Computed values

Calculations on Ca substituting for La in orthorhombic LaInO3 (Pnma) (1 in 8) with PET-OMat-S (machine-learned potential) yield a substitution energy of 2.83 eV.

Calculations on YNi6Ge6 (P6/mmm) with DFT-PBEsol yield a formation energy of -0.47 eV/atom.

With HSEsol, we obtain for a (001)-oriented AuZr8 surface (I4/mmm) (film 8.4 angstroms in thickness) a calculated band gap of 0.00 eV.

With DFT-r2SCAN, we obtain for antimony at the arsenic position in Ga4N3As (Pm) (1 of 4 replaced) a substitution energy of 2.26 eV.

With PET-OMat-S (machine-learned potential), we obtain for Y2Ni4AlGe3 (P-4m2) a volume of 16.0 Å³/atom.

Calculations on a neutral Rb-on-Ag antisite in FrRb2Ag3Sb2 (R-3m) (32-atom cell, from the pure elements) with DFT-PBEsol yield a formation energy of 0.84 eV.

Calculations on the (110) surface of CoPd3 (P4/mmm) (3.8 Å film) with DFT-HSE06 yield a work function of 4.78 eV.

With DFT-r2SCAN, we obtain for arsenic at the tellurium position (next to 6 Sn) in Sn4Ge2S3Te3 (Pm) (1 of 6 replaced) a substitution energy of 0.43 eV.

Calculations on Mo5NbTa2 (I4/mmm) with DFT-HSE06 (remark: doubtful: it includes the strain energy of another functional's geometry) yield a formation energy of -0.16 eV/atom.

Calculations on BiSbSSe2 (Pm) with rVV10 (remark: doubtful: the gap is so narrow that the bands may be inverted) yield a hole mass (harmonic mean over directions) of 0.494 m_e.

With DFT-r2SCAN, we obtain for a (110)-oriented NbNiO4 surface (I4_1md) (film 9.3 angstroms in thickness) a magnetic moment of 0.17 μB/atom.

Calculations on AlLiRb2H6 (Fm-3m) with TM (remark: doubtful: it includes the strain energy of another functional's geometry) yield a formation energy of -0.33 eV/atom.

With DFT-PBEsol, we obtain for bismuth at the silicon position in Ir3Si (I4/mcm) (1 of 8 replaced) a density of states within about 0.4 eV of the Fermi level of 0.566 states/eV per atom.

With DFT-HSE06, we obtain for a (110)-oriented Y3CTe surface (Cmcm) (film 14.6 angstroms in thickness) a density of states within about 0.2 eV of the Fermi level of 0.512 states/eV per atom.

With r2SCAN-L, we obtain for HgMgO2 (C2/c) an electron effective mass of 0.50 m_e.

Calculations on a (11-20)-oriented GaNiPdBa surface (R3m) (film 6.4 angstroms in thickness) with DFT-PBEsol yield a surface energy of 1.00 J/m2.

With PET-OMat-S (machine-learned potential), we obtain for Co3PtAl4 (Im-3m) a shear modulus (Hill average) of 51.22 GPa, a Young's modulus (Hill average) of 139.4 GPa, a highest zone-centre vibration of the computed cell of 379.1 cm⁻¹, an energy of mixing from CoAl and PtAl in the Pm-3m structure of 38.27 meV/atom, a Poisson's ratio (Hill average) of 0.361 and a longitudinal speed of sound in a polycrystal of 5.444 km/s.

Calculations on the (100) surface of YTiGe (I4/mmm) (6.0 Å film) with DFT-PBEsol yield a density of states within about 0.2 eV of the Fermi level of 1.318 states/eV per atom, a spin polarisation near the Fermi level of 6.21 % and a largest spin moment on one atom of 0.839 μB.

Calculations on a (110)-oriented Hg2CuTi-type CoMn2Ge surface (film 8.0 angstroms in thickness) with vdW-DF-cx (remark: doubtful) yield a density of states within about 0.2 eV of the Fermi level of 0.866 states/eV per atom and a largest spin moment on one atom of 3.127 μB.

Calculations on Ba4P2O (Cmce) with HISS+SOC yield a calculated band gap of 1.83 eV.

With PET-MAD-S 1.6 (machine-learned potential), we obtain for Ga2HgPo4 (I-42m) an elastic constant C44 of 17.67 GPa, a Poisson's ratio (Hill average) of 0.308, a longitudinal speed of sound in a polycrystal of 2.476 km/s, a transverse speed of sound in a polycrystal of 1.304 km/s and an elastic Debye temperature of 133.6 K.

Calculations on Ir2V3Nb2Zr (C2) with AM05 (remark: doubtful: it includes the strain energy of another functional's geometry) yield an energy of mixing from ZrNb5Ir2 and ZrV5Ir2 in the P-4m2 structure of 14.64 meV/atom.

Calculations on In2Al3GaP4As2 (C2) with DFT-PBEsol yield a hole mass (harmonic mean over directions) of 0.222 m_e, a shear modulus (Hill average) of 38.54 GPa, a Young's modulus (Hill average) of 98.65 GPa, a highest zone-centre vibration of the computed cell of 408.2 cm⁻¹, an energy of mixing from InAl2P2As and InGa2P2As in the Imm2 structure of 3.678 meV/atom and a Poisson's ratio (Hill average) of 0.280.

Calculations on a neutral scandium monovacancy (6-fold site) in Sc3GeN2 (P6_3/mmc) (supercell size: 36 atoms, reference: pure elements) with DFT-HSE06 (remark: doubtful: it includes the strain energy of another functional's geometry) yield a formation energy of 4.36 eV.

With optB86b-vdW+U+SOC, we obtain for TlSmS2 (R-3m) a largest spin moment on one atom of 4.931 μB and a largest orbital moment on one atom, in size of 2.471 μB.

With DFT-HSE06, we obtain for a (100)-oriented PdTa3 surface (Cmmm) (film 10.3 angstroms in thickness) a density of states within about 0.2 eV of the Fermi level of 0.737 states/eV per atom.

Calculations on ZnMgC2N4 (I2_12_12_1) with DFT-HSE06 yield an energy of mixing from ZnCN2 and MgCN2 in the I-42d structure of 0.211 meV/atom.

With HISS, we obtain for Sr2ZnPAs (P21/m) a calculated smallest direct gap of 1.468 eV and a hole mass (harmonic mean over directions) of 0.245 m_e.

Calculations on a (110)-oriented CuPdHf surface (I4mm) (film 9.5 angstroms in thickness) with BEEF-vdW yield a work function of 4.40 eV.

Calculations on a (11-20)-oriented Cu2MgBa surface (R-3m) (film 9.0 angstroms in thickness) with DFT-r2SCAN yield a mean distance to the nearest neighbour of 2.677 Å, a distance between the film's outermost nuclei of 7.172 Å and a shortest distance between two atoms of 2.480 Å.

Calculations on a (010)-oriented CoUGe surface (Pnma) (film 4.3 angstroms in thickness) with rVV10 yield a density of states within about 0.2 eV of the Fermi level of 1.278 states/eV per atom, a spin polarisation near the Fermi level of 33.34 % and a largest spin moment on one atom of 0.513 μB.

Calculations on a neutral Y interstitial in YHBrI (R3m) (28-atom cell) with r2SCAN+D3(BJ) yield a largest shift of a host atom of 0.639 Å.